Computed values

Task: estimate the DFT-PBEsol result for TlGaSeTe [P4mm] (at 4 gigapascals).
Answer: calculated E_gap 0.00 eV

Q: What does DFT-PBEsol give for LuCo4B [P6/mmm]?
A: The calculated E_gap is 0.00 eV.

Task: estimate the DFT-PBE result for MnFe₂Pt [P3m1].
Answer: theoretical density 11.73 g/cm3

Q: What does MACE-MPA-0 (machine-learned potential) give for ordered Mg₀.₄Zn₀.₆O [Imm2] (-3% uniaxial strain parallel to [100])?
A: The mean atomic volume is 12.2 Å3/atom.

Q: What does DFT-r2SCAN give for ordered AsGa₀.₅Al₀.₅N₂ [P3m1]?
A: The mean atomic volume is 14.7 Å3/atom.

Q: What does DFT-r2SCAN give for Ge2Si4C [Cm] (-1% biaxial strain in the (010) plane)?
A: The mean density of states in a window of roughly ±0.4 eV centred on EF is 0.052 states/eV per atom.

Task: estimate the DFT-PBE result for ordered HfSn₀.₅Si₀.₅O₄ [Cmmm].
Answer: energy difference ΔE with respect to the Cmm2 ordered configuration -15.40 meV atom⁻¹

Task: estimate the DFT-PBEsol result for Lu₂CoTiO₆ [Fm-3m].
Answer: net spin moment 0.09 μB/atom

Task: estimate the DFT (LDA) result for MoP [P-6m2] (at 10 GPa).
Answer: mean density of states in a window of roughly ±0.2 eV centred on EF 0.347 states/eV per atom and average band velocity magnitude at EF 6.817 10⁵ m/s

Task: estimate the DFT (LDA) result for PtCu₄Al₂ [R3m].
Answer: mean density of states in a window of roughly ±0.2 eV centred on EF 0.334 states/eV per atom

Q: What does DFT-PBEsol give for dhcp Co [P6₃/mmc]?
A: The mean density of states in a window of roughly ±0.2 eV centred on EF is 0.909 states/eV per atom, the average band velocity magnitude at EF is 3.276 10⁵ m/s, the spin polarization near the Fermi level is -64.78 % and the maximum atom-resolved spin moment is 1.593 μB.
In experiments on Co (phase not stated), the ordered moment is 1.71 μB (for Co, net of 3d and 4s parts, neutron diffraction).

Q: What does HSE06@PBE give for ordered Sn₀.₂₅Ge₀.₂₅Si₀.₅O₂ [Cmmm] (at 20 gigapascals)?
A: The calculated E_gap is 5.48 eV.